Simulation summary

Crystal & Symmetry & System & Theory & Remark & Result \\
\hline
Ta & Im-3m & interstitial N, under 1 bar each of NH3 and H2, if no compound forms & RPBE on rescaled r²SCAN geometries & the same calculation in r2SCAN missed its lab check on heats of solution; beyond the dilute limit, so only a formal value & log10 of the nitrogen solubility (atoms per host atom) at 100 °C 24.3; log10 of the nitrogen solubility (atoms per host atom) at 400 °C 14.2; log10 of the nitrogen solubility (atoms per host atom) at 800 °C 9.7 \\
TiRu & No. 221 & point defect Nᵢ, p(N₂) = 1 bar, compound formation neglected & PBEsol on rescaled r²SCAN geometries & not checked against measurements; beyond the dilute limit, so only a formal value & log10 of the nitrogen solubility (atoms per host atom) at 100 °C 1.0; log10 of the nitrogen solubility (atoms per host atom) at 400 °C -1.3 \\